With r²SCAN, we obtain for a dilute Bi solute in Zr3InN in Cmcm an enthalpy of solution of Bi of -1.13 eV, a solution enthalpy ΔH_sol of Bi at the solid solubility limit of -0.12 eV and a Bi-induced volume change per dopant atom of 1.4 Å³.
Calculations on PrNi2P2 in I4/mmm with r²SCAN yield a volume per atom of 15.0 Å3/atom.
With HSE, we obtain for Rb2HgSe2 in Pbam a calculated electronic band gap of 2.71 eV.
Calculations on LaRu2B2(101) in Fddd with the study of adsorption in HSE06 (starting from r2SCAN's structures) yield a ΔE_H* (HSE06) of -0.972 eV.
Calculations on orthorhombic tin(II) tungstate with r2SCAN+rVV10 yield a calculated electronic band gap of 1.37 eV. Experimentally, it has a band gap of 1.7 eV (α, approximate).
Calculations on Cu2ZnSnTeSe3 in Cm with r2SCAN+rVV10 yield a modulus of rigidity (G) of 26 GPa and a Young's modulus of 68 GPa.
Calculations on Ni7Si3(20-1) in C2/m (no spin) with r²SCAN yield an E_vac − EF of 4.93 eV.
With r2SCAN+rVV10, we obtain for Sc4BS3 in Cmmm a modulus of rigidity (G) of 77 GPa and a Young's modulus of 187 GPa.
Calculations on LaAsTe in Pnma with HSE yield a calculated electronic band gap of 0.43 eV.
With GGA-PBEsol, we obtain for Ba3La8CuF32 in Cm (remark: the magnetic order is undecided) a net spin moment of 0.02 μB/atom.
With r²SCAN, we obtain for Mn2TiO6 in P-31m a net spin moment of 0.00 μB/atom.
Calculations on SrMg9Ag2 in I41/amd with r²SCAN yield an E_form of -0.13 eV atom⁻¹.
With r2SCAN+rVV10, we obtain for Rb2CuTaTe4 in Fddd a net spin moment of 0.00 μB/atom.
With r2SCAN+rVV10, we obtain for the point defect C_i in ordered Hg0.2Cd0.8Te in R3m a change in cell volume induced by one extra carbon atom of -11.9 Å³ and a difference in total cell magnetic moment (with minus without one interstitial C atom) of 0.00 μB.
With r²SCAN, we obtain for ThTaN3 in Pnma an E_form of -1.71 eV atom⁻¹.
With r2SCAN+rVV10, without spin-orbit coupling, over all directions, we obtain for ordered Mg0.5Cd0.5Se in P-4m2 an average electron effective mass of 0.18 m0.
With r2SCAN+rVV10, we obtain for Cs2Hg3Se4 in Ibam a volume per atom of 32.1 Å3/atom.
With r²SCAN, we obtain for WSi in P4/nmm an E_form of -0.22 eV atom⁻¹.
With r2SCAN+rVV10, we obtain for Ba3Au4Sb4(100) in Immm a surface energy γ of 0.71 J/m2.
With r²SCAN, we obtain for Mn2FeGe5 in P-4n2 an average vacancy-set energy of 0.88 eV.
With evGW0 from r2SCAN, we obtain for Li2PbGeS4 in I-42m a minimum direct band gap (evGW0) of 3.70 eV.
Calculations on In3AsSe3 in Cm (elements: As and Se) with r2SCAN+rVV10 yield a ΔE for the lowest-energy As↔Se site swap of 0.39 eV.
Calculations on Pd2Be in I4/mmm with GGA-PBEsol yield an E_form of -0.52 eV atom⁻¹.
Calculations on the (112) surface of Co3Ge5Si in C2/m with r²SCAN yield an E_vac − EF of 4.50 eV.